At the r²SCAN level, an O atom (bonded to 2 In, 1 Ga and 1 Zn; 3.62 Å from the defect) at interstitial H (charge +1; as a hydroxyl; nearest metals Zn at 2.5 Å, Ga at 2.7 Å, In at 2.8 Å, Zn at 2.9 Å and Zn at 3.0 Å) in low-density a-InGaZnO4 model with ρ = 5.53 g·cm⁻³ (remark: not checked against measurements; a learned potential made the glass; without the cell's charged background, about 0.2 eV higher per unit of positive charge; with the core hole its sign may differ) shows an initial-state O 1s binding-energy shift (relative to its element's mean in the defect-free film) of 0.33 eV and an initial-state O 1s binding-energy shift (relative to the same atom without the defect) of 0.19 eV.